Formula & Space group & Theory & Result \\
\hline
La$_{3}$Al$_{2}$Sn$_{2}$ & Immm & DFT (r2SCAN) & shear modulus μ 39.4 GPa; elastic modulus (E) 97.0 GPa; Poisson's ratio 0.23; ρ 5.75 g cm⁻³; B 59.3 GPa; universal elastic anisotropy index 0.47 \\
KSrVO$_{4}$ & Pnma & hybrid DFT (HSE06) & calculated min. direct gap 5.52 eV; calculated E$_{g}$ (with SOC) 5.52 eV \\
Cr3RuRh6 & P21/m & DFT (r2SCAN) & partial DOS of Cr 3d states at E$_{F}$ per eV and Cr atom 0.87; partial DOS of Ru 4d states at E$_{F}$ per eV and Ru atom 0.95; partial DOS of Rh 4d states at E$_{F}$ per eV and Rh atom 0.82 \\
Na$_{2}$AgSbI$_{6}$ & R3 & r2SCAN+rVV10 & per-atom electron population of the occupied Ag(4d) states 9.9; occupied Ag 4d band center relative to the valence band maximum -3.05 eV; per-atom electron population of the occupied Sb(5s) states 2.0; occupied Sb 5s band center relative to the valence band maximum -8.43 eV; per-atom electron population of the occupied Sb(5p) states 2.4; per-atom electron population of the occupied I(5p) states 5.4 \\
Li$_{5}$BS$_{4}$ & Pmmn & hybrid DFT (HSE06) & calculated min. direct gap 4.34 eV; calculated E$_{g}$ (with SOC) 4.30 eV \\
RbNaAsS3 & C2/m & r2SCAN+rVV10 & m$_{h}$* (∥ c) 0.82 m_e; m$_{h}$* along b 12 m_e; hole effective mass along a* 27 m_e \\
Tl$_{5}$Al$_{3}$Se$_{8}$ & P$\bar{4}$2m & r2SCAN+rVV10 & average Bader charge of Tl 0.61 e; average Bader charge of Al 2.21 e; average Bader charge of Se -1.21 e \\
FeCoSn$_{4}$ & I422 & DFT (r2SCAN) & formation energy from the elements 0.14 eV atom⁻¹ \\